DFT results

tetragonal Sc₄SiSb₂ (space group #140) by DFT (PBE) => formation energy per atom -0.79 eV/atom
Ba2CoMnO6 (space group Cmc21) by r2SCAN+U => formation energy per atom -2.20 eV/atom
Mg5Mn2Sn2Te3 (space group I4/mmm) by r2SCAN meta-GGA => formation energy per atom -0.56 eV/atom
hexagonal Au₅K₃ (space group #187) by r2SCAN meta-GGA => formation energy per atom -0.31 eV/atom